Calculations on SnSO4Br2 in P-1 with r²SCAN+rVV10, calibrated yield an isomer shift of ¹¹⁹Sn of 0.72 mm/s.

With r²SCAN+rVV10, calibrated, we obtain for NaEuSnF6 in P3 an isomer shift of ¹¹⁹Sn of 3.79 mm/s.

Calculations on ilmenite SnTiO3 (element: Sn) with r²SCAN, calibrated yield an isomer shift of ¹¹⁹Sn of 2.88 mm/s.

With r²SCAN+rVV10, calibrated, we obtain for Cs2SnH2F4 in C2/m an isomer shift of ¹¹⁹Sn of 1.13 mm/s.